Computed values

bare Pt(111), C atom (in C12H9Co2O6; bonded to O and Co, and to Pt of the surface; one of 4 alike) of reacted dicobalt hexacarbonyl tert-butylacetylene (split into C12H9Co2O6 (on Pt) and H (on Pt)), coverage 0.94 per nm² by PBEsol ΔSCF on r²SCAN+rVV10 geometries (remark: not checked against measurements; other products may be lower) → core-level C 1s binding-energy shift (relative to C bonded to O and Co in gaseous CCTBA, a mean over 6 such atoms, after adding the adsorbate-free surface's work function) -1.63 eV
the reaction SiH3N(CH3)2* → N(CH3)2* + SiH3* on Si-terminated NbSi2(10-12) precovered with 6.5 Br per nm², 1.53 nm² cell by rev-vdW-DF2 (remark: the surface itself rearranges) → TS N···Si distance (bond cleavage) 2.80 Å, magnitude of the imaginary frequency at the transition state in the rigid-slab approximation 110 1/cm, Bader charge on the adsorbate in the transition state (net) -0.99 e, ΔE_ZPE‡ for the forward reaction -0.02 eV
rhombohedral lanthanum aluminate, Al-site vanadium, charge +2, atom: O with 1 V at 1.87 Å, 1 Al at 1.98 Å and 4 La at 2.56 to 2.94 Å, 1.9 Å from the defect by DFT-r2SCAN → O Bader charge q (ground state) -1.32 e, defect-induced change in the Bader charge on oxygen 0.23 e
amorphous Al3O3N, reaction Al-N + H2 → Al-H + H-N of one molecule with one Al-N bond, at one 2.04 Å bond picked for a low transition state, with the attacked Al bonded to 1 O and 3 N, and the leaving N to 4 Al at angles of 107°, 110° and 112° to the bond by PBE0-D3(BJ) on r²SCAN+rVV10 geometries (remark: barely checked against measurements; a learned potential made the glass; other bonds change too; probably about 0.2 eV too low, to judge by coupled cluster on molecules; the search is unsure in glasses with a metal) → transition-state energy relative to the gas-phase molecule and pristine glass 1.14 eV, E_TS − E(lowest state of the molecule beside the bond) 0.58 eV
3C-silicon carbide (#216), Si-site Cu (Cu_Si), 3C structure, Q = 0, electron spin 3/2, defect symmetry roughly Td (-43m) by DFT-HSE06 → net spin magnetization summed over all C sites 2.18 electrons, net spin magnetization summed over all Cu sites 0.67 electrons, net spin magnetization summed over all Si sites 0.15 electrons
gas-phase dissociative electron attachment e⁻ + NbCl5(SMe2) → NbCl4(SMe2) + Cl⁻ by B2GP-PLYP-D3(BJ)//ωB97X-D3(BJ) (remark: not checked against measurements) → thermodynamic threshold (T = 0 K) -0.50 eV
amorphous In-Ga-Zn-O (In:Ga:Zn = 3:2:1), Zn atom (bonded to 5 O; 2.98 Å from the defect) at an O vacancy (charge +2; the missing O was bonded to 2 In, 1 Ga and 1 Zn; nearest metals In at 2.4 Å, In at 2.5 Å, Ga at 2.6 Å, Zn at 2.9 Å and Zn at 3.0 Å) by LAK on r²SCAN geometries (remark: such values missed their lab check; a learned potential made the glass) → C_Q(⁶⁷Zn) 30.8 MHz
Si–O bond-breaking reaction between H2O and the organosilicate low-k model compound Si(CH3)(OH)2-OSiH3 in the aqueous phase, associative pathway in pure water, 6 extra explicit H2O by ωB97M-V/C-PCM//B3LYP-D4 (remark: this method missed its lab check) → ΔG of the reactant complex vs. separated reactants (25 °C) 6.8 kJ/mol, G(adduct intermediate) − G(separated reactants) at 25 °C 97.3 kJ/mol, Gibbs free energy change ΔG on going from the separated reactants to the second TS (Si–O scission) at 25 °C 105.0 kJ/mol, ΔG_PC relative to isolated reactants (T = 25 °C) 30.0 kJ/mol
perovskite-phase BaZrO3 with C occupying 1 of the Zr sites in 8 formula units, stress-free, space group Cm, pseudocubic axes a ≤ b ≤ c, single domain at 0 K and fixed strain by DFT-PBEsol (remark: not checked against measurements; the cell is polar, so this may be a frozen ferroelectric's response) → effective k value along c over ±1 MV/cm 44.0, induced polarization at 1 MV/cm in the stiffer direction along the c axis 3.69 μC/cm², electrostatic energy density stored under a c-axis field of 1 MV/cm in the stiffer sense 1.83 J/cm³, field-induced polarisation along c at 1 MV/cm, softer sense 3.92 μC/cm², c-axis energy storage density (ESD) at 1 MV/cm for the softer polarity 2.00 J/cm³
m-hafnium oxide, complex of H at an interstitial site and O-site S (H_i–S_O), O sublattice position coordinated by 3 Hf atoms, mean separation 2.08 Å, total spin magnetization 0 μB (charge state +3), 1 μB (charge state +2) by HISS (remark: it has rearranged away from the named sites; a lower electronic state was found; one charge is never the lowest (negative U); such barriers missed their lab check, and real ones can be far lower) → electron capture barrier from Marcus theory (initial charge state +3) 0.10 eV
amorphous In-Ga-Zn-O (In:Ga:Zn = 1:3:6), O atom (bonded to 4 Zn; to 3 Zn without the defect; 2.59 Å from the defect) at interstitial H (charge -1; as H on metal; nearest metals Zn at 1.7 Å, Zn at 1.9 Å, Zn at 2.0 Å, Zn at 3.1 Å and Zn at 3.4 Å) by DFT-r2SCAN (remark: such values missed their lab check; a learned potential made the glass; usually not the lowest form at this charge; includes a lasting rearrangement of the glass; the sign means little, as η is near 1) → ¹⁷O NMR quadrupolar coupling parameter C_Q -2.99 MHz, EFG asymmetry parameter η 0.93
grain boundary diffusion of Ga along the Σ5 (310)[001] symmetric tilt grain boundary in fcc Rh by DFT-r2SCAN (remark: this method missed its lab check) → diffusion activation energy along [1-30], including any defect formation 1.59 eV
amorphous In-Ga-Zn-O (In:Ga:Zn = 2:3:1), O atom (bonded to 2 In and 2 Ga; 2.81 Å from the defect) at an O vacancy with one H 2.1 Å away (charge -1; as H on metal; the missing O was bonded to 1 In and 2 Ga; the metals nearest to the vacant site are Ga at 1.6 Å, Ga at 1.6 Å, In at 2.3 Å, Ga at 3.5 Å and Ga at 3.8 Å) by LAK on r²SCAN geometries (remark: such values missed their lab check; a learned potential made the glass; metals trap two of the electrons, and in HSE06 such forms are almost never as stable as charge +1) → ¹⁷O NMR quadrupolar coupling parameter C_Q -3.58 MHz
hydroxylated α-cristobalite SiO2(101) (single silanols, 4.9 OH/nm²), Al atom (bonded to 3 I, and to O of the surface) of intact adsorbed AlI3, at a coverage of 0.61/nm² by r²SCAN ΔSCF on r²SCAN+rVV10 geometries (remark: not checked against measurements) → ΔBE(Al 2p3/2) vs. gas-phase AlI3 (reference Al bonded to 3 I) -0.79 eV, initial-state component of the Al 2p3/2 binding energy shift with respect to Al coordinated by 3 I atoms in gaseous AlI3 -0.33 eV, screening contribution to the Al 2p3/2 binding energy shift with respect to Al bound to 3 I atoms in gaseous AlI3 -0.46 eV
zinc-blende boron nitride, complex of B-site Si and N-site S (Si_B–S_N), global-minimum configuration found for each charge state by DFT-r2SCAN (remark: the pair may not be bound; not checked against measurements) → double donor level (2+/+) above E_v 3.57 eV, shift per unit pressure of the (+2/+1) defect level measured from the valence band edge, E_T − E_V 1 meV/GPa, d[E_C − ε(+2/+1)]/dP 3 meV/GPa
(100)-oriented β-ZrF4 surface, ligand transfer F* + SiBr4 → Br* + SiFBr3, which hands Br to a top Zr atom (originally bonded to 6 F), simulation cell with a 1.54 nm² cross-section parallel to the surface by transition-state theory on rev-vdW-DF2//r²SCAN+rVV10 (remark: r2SCAN+rVV10 missed its lab check on barriers) → log10 of the reaction rate per free site (s⁻¹) from the gas at 1 Torr and 150 °C -7.2, log10 of the reaction rate per free site (s⁻¹) from the gas at 1 Torr and 250 °C -5.9, log10 of the reaction rate per free site (s⁻¹) from the gas at 1 Torr and 350 °C -5.0, log10(k/s⁻¹) from the adsorbed state at 150 °C 1.7, log10(k/s⁻¹) from the adsorbed state at 250 °C 3.7, log10(k/s⁻¹) from the adsorbed state at 350 °C 5.0
wurtzite GaN (P63mc), Li on Ga's site next to Sn on Ga's site, charge -1, Cs symmetry, local vibrational mode: the 3rd highest of 9, mostly of atoms other than the defect's Li by RPBE at r²SCAN's lattice (remark: may lie within the host's longitudinal optical band) → vibrational frequency in the harmonic approximation 736 1/cm
HfSi(210) surface reaction SiHBr* → SiBr* + H* (Si-terminated slab, cell edges b < c < a) by rev-vdW-DF2 (remark: this method missed its lab check) → E_a from the adsorbed reactant 0.46 eV
reaction Al(iPr-amd)(CH3)2* → Al(iPr-amd)(CH3)* + CH3* on Al-terminated NiAl(100), iPr-amd: N,N'-diisopropylacetamidinate by harmonic transition-state theory on RPBE//rev-vdW-DF2 (remark: the reactant is unbound in this method, so this means little) → log10 of the forward rate constant in s⁻¹ at 200 °C 8.9, log10 of the forward rate constant in s⁻¹ at 300 °C 9.7, log10 of the forward rate constant in s⁻¹ at 400 °C 10.2
amorphous In-Ga-O with In:Ga = 3:1, 54 In atoms, melt-quench model no. 8, without defects by r²SCAN with semicore states (remark: such values missed their lab check, which had only other elements; a learned potential made the glass) → mean absolute C_Q(¹¹⁵In) (all sites) 208 MHz, magnitude of the ¹¹⁵In quadrupole coupling constant C_Q averaged over the 18 atoms with 5 O nearest neighbors 227 MHz, magnitude of the ¹¹⁵In quadrupole coupling constant C_Q averaged over the 33 atoms with 6 O nearest neighbors 198 MHz
gaseous Hf(CF3)Cl3, name: trichloro(trifluoromethyl)hafnium by G0W0@ωB97X-D3(BJ)//ωB97X-D3(BJ) (remark: not checked against measurements) → binding energy of occupied level 13 counted down from the HOMO, degenerate levels counted once 25.3 eV, binding energy of occupied level 14 counted down from the HOMO, degenerate levels counted once 37.7 eV, binding energy of occupied level 15 counted down from the HOMO, degenerate levels counted once 40.0 eV
H interstitial in 3:1:2 (In:Sn:Zn) amorphous In-Sn-Zn oxide, Δμ = 0 relative to ½H2, E_F = CBM, sample 3 with 145 atoms by DFT-HSE06 (remark: a learned potential made the glass; the activation energy is too high, to judge by measurements on In-Ga-Zn oxides) → combined formation (lowest) and long-range migration energy, E_f + E_b, in the +1 charge state -0.18 eV
H3PO4-mediated Hf–O bond scission in the HfO2 model cluster Hf(OH)3-OHf(OH)3 in water, 4 additional explicit water molecules, 1 M etchant, pathway in which the metal first binds the incoming group by ωB97M-V/SMD//B3LYP-D4 (remark: this method missed its lab check; includes the metal's uptake of water; the metal may hold too few waters; forms with a further bridge, which can be much lower, were left out) → relative electronic energy of the pre-reactive complex (separated reactants set to zero) -232.9 kJ/mol, ΔE‡_el (separated reactants → TS1, Hf-O bond formation) -196.2 kJ/mol, electronic energy of the first intermediate (bond intact, new non-water ligand on the metal) relative to the separated reactants -262.9 kJ/mol, electronic energy change from the isolated reactants to transition state 2 (hydrogen transfer) -210.2 kJ/mol, electronic energy, with respect to the isolated reactants, of the second intermediate with the bond unbroken and a new group other than H2O bound to the metal centre -216.5 kJ/mol, ΔE_el of the Hf–O bond-breaking transition state TS3 vs. separated reactants -204.6 kJ/mol
amorphous carbon-doped silicon oxide (SiCOH) with a methyl/Si molar ratio of one third (represented by Si30C10O55H30), reaction Si-O + H2S → Si-SH + H-O of one molecule with one Si-O bond, site-averaged over 3 representative bonds by r²SCAN on r²SCAN+rVV10 geometries (remark: barely checked against measurements; the glass is a bond-switching model; probably about 0.2 eV too low, to judge by coupled cluster on molecules; at some sites the attacked bond doesn't fully break) → transition-state energy relative to the gas-phase molecule and pristine glass 2.36 eV, E_TS − E(lowest state of the molecule beside the bond) 2.38 eV
initially bare Pd(111), after adsorbing 1.3 O per nm², 0.79 nm² cell by r²SCAN+rVV10 (remark: from a provisional projection; its electronic state is in doubt; r2SCAN+rVV10's magnetism here may be an artefact) → average O-Pd ICOHP for added O at an fcc hollow site bonded to 3 Pd -3.07 eV, average ICOBI(O–Pd) (added O at fcc site, bound to 3 Pd) 0.42
amorphous In-Zn-O with In:Zn = 1:1, O atom (bonded to 3 In and 1 Zn; 2.40 Å from the defect) at interstitial H (charge +1; as a hydroxyl; nearest metals In at 2.6 Å, In at 2.7 Å, In at 2.7 Å, In at 2.8 Å and In at 2.9 Å) by LAK on r²SCAN geometries (remark: such values missed their lab check; a learned potential made the glass) → ¹⁷O NMR quadrupolar coupling parameter C_Q -1.78 MHz
elementary step AlH3(N(CH3)3)(ads) → AlH2(N(CH3)3)(ads) + H(ads) on Mo(110) bearing an Al precoverage of 14.3 nm⁻², 1.12 nm² of surface per periodic cell by r²SCAN+rVV10//rev-vdW-DF2 (remark: the same calculation in rev-vdW-DF2 missed its lab check on clean surfaces' barriers) → E_a from the adsorbed reactant 0.51 eV, apparent activation energy relative to the gas-phase reactant -1.63 eV, transition-state energy relative to that on the clean surface, both referenced to the gas phase 2.26 eV
ordered Hf0.5Zr0.5O2 (#7), complex of Hf-site Y and Zr-site La (Y_Hf–La_Zr), polar orthorhombic phase, Hf and Zr in alternate (001) planes, charge -1, spin 1/2, about C1 symmetry, nucleus: Zr with 7 O at 2.03 to 2.31 Å, 2.13 Å from the atom with the most spin by DD-PBE0 on HSE06 geometries (remark: this charge is never the stable one) → integrated spin magnetization in the atom's Voronoi volume -0.012 electrons
gaseous TeCl(NMe2), name: chloro(dimethylamido)tellurium by ωB97M-V//ωB97X-D3(BJ) (remark: the ion is at best metastable) → energy change on structural relaxation of the cation after vertical ionization -0.44 eV
(010)-oriented β-Ga2O3 with a hydroxylated surface (terminal OH: 5.8 × 10¹⁴ cm⁻², bridging OH: 5.8 × 10¹⁴ cm⁻²), O atom (in CH3O3S; bonded to S, and to Ga of the surface) of the adsorbed product of the step OH* + MeSO3H → O3SMe* + H2O, at a coverage of 0.73/nm² by HSE06 ΔSCF on r²SCAN+rVV10 geometries (remark: not checked against measurements; the product may have lower forms) → shift in oxygen 1s binding energy from that of oxygen bonded to sulfur in methanesulfonic acid vapor -1.10 eV
amorphous In-Ga-Zn oxide (In:Ga:Zn = 2:1:3), O atom (bonded to 2 In and 2 Zn; to 1 In and 3 Zn without the defect; 3.52 Å from the defect) at an O vacancy holding two H (charge +2; as one H on metal and a hydroxyl; the missing O was bonded to 1 Ga and 3 Zn; nearest metals Zn at 1.9 Å, Zn at 2.0 Å, Zn at 2.3 Å, Ga at 3.1 Å and Zn at 3.4 Å) by DFT-r2SCAN (remark: such values missed their lab check; a learned potential made the glass) → ¹⁷O NMR quadrupolar coupling parameter C_Q 2.01 MHz, EFG asymmetry parameter η 0.46
ordered Mg0.5Zn0.5Se (#115), Zn-site Na (Na_Zn), ordered alloy, chemical potentials referenced to the elemental phases by r²SCAN+rVV10 with HSE06 band edges (remark: not checked against measurements) → defect formation enthalpy with the Fermi energy at midgap 0.18 eV, equilibrium charge state for a mid-gap Fermi level -1 e